the gas-phase reaction Si(CH3)3(OCH3) + Si(OH)(CH3)(OSiH3)2 → Si(CH3)(OSiH3)2(OSi(CH3)3) + CH3OH (second reactant: a molecular model of a silanol beside a methyl; surface modeled: a low-k organosilicate) was studied in PBE0-D3(BJ)//ωB97X-D3(BJ) (remark: not checked against measurements), where its reaction enthalpy at 298 K equals -28.2 kJ/mol.

Within r²SCAN-D4//PBE0-D3(BJ), the gas-phase reaction cyclo[C(CCH)CHCHCHCHCH] → cyclo[C(CCH)CHCHCCHCH] + H (remark: not checked against measurements) is found to have a reaction enthalpy at 298 K of 450.1 kJ/mol.

the gas-phase reaction Al(CH2CHCH2)(C2H5)2 → Al(C2H5)2 + CH2CHCH2 was studied in optB88-vdW//PBE0-D3(BJ) (remark: not checked against measurements), where its reaction enthalpy at 298 K equals 268.4 kJ/mol.

the gas-phase reaction AlMe3 + HF → AlMe2F + CH4 was studied in PBE0-D3(BJ), where its reaction enthalpy at 298 K equals -188.4 kJ/mol and its reaction entropy at 298 K and 1 bar equals 2 J/(mol K).

Within ωB97M-V//ωB97X-D3(BJ), the oxidative addition reaction Rh(CH2CHCH2)(CO) + H2O → RhH(CH2CHCH2)(OH)(CO) in the gas phase (remark: this method missed its lab check on transition metals' reaction enthalpies) is found to have a reaction enthalpy at 298 K of 12.7 kJ/mol, a Gibbs energy of reaction at 100 °C and 1 bar of 68.7 kJ/mol, a Gibbs energy of reaction at 200 °C and 1 bar of 83.6 kJ/mol, a Gibbs energy of reaction at 300 °C and 1 bar of 98.4 kJ/mol and a Gibbs energy of reaction at 400 °C and 1 bar of 112.8 kJ/mol.

Within CCSD(T)//ωB97X-D3(BJ), the gas-phase ligand exchange MoF6 + AlCl3 → MoClF5 + AlCl2F (remark: not checked against measurements) is found to have a reaction enthalpy at 298 K of -1.1 kJ/mol.

the protonolysis reaction GaF3(g) + HCOOH(g) → Ga(HCOO)F2(g) + HF(g) was studied in r²SCAN-D4//ωB97X-D3(BJ), where its reaction enthalpy at 298 K equals -49.7 kJ/mol.

Within PBE0-D3(BJ), the gas-phase reaction Cu(hfac)2 + H2O → Cu(OH)(hfac) + Hhfac (hfac: hexafluoroacetylacetonato) (remark: not checked against measurements) is found to have a reaction enthalpy at 298 K of 117.3 kJ/mol and a reaction entropy at 298 K and 1 bar of 66 J/(mol K).